Calculated properties

CH<sub>3</sub>C(CH)CH(a) → CH<sub>3</sub>CCH(a) + CH(a) on the tungsten (110) surface / RPBE//rev-vdW-DF2 / activation energy (E<sub>a</sub>) relative to the adsorbed reactant state 0.21 eV
a-In–Ga–Zn–O with cation ratio In:Ga:Zn = 5:1:6, O atom (bonded to 2 In and 2 Zn; 2.84 Å from the defect) at interstitial H (charge -1; as H on metal; nearest metals Zn at 1.7 Å, In at 2.0 Å, In at 2.6 Å, Zn at 3.0 Å and Ga at 3.1 Å) / LAK on r²SCAN geometries (remark: such values missed their lab check; a learned potential made the glass; usually not the lowest form at this charge; the sign means little, as η is near 1) / ¹⁷O quadrupolar coupling constant C_Q 2.86 MHz